First-principles data

| Formula | Symmetry | Case | Theory | Remark | Result |
|---|---|---|---|---|---|
| scheelite-type KTcO₄ | - | (001) biaxial strain, ε = +1.6% | DFT-HSE06 | - | theoretical min. direct gap 4.798 eV |
| C₄F₆ | R3̄m | - | TASK | doubtful | CBM effective mass 8.57 m₀ |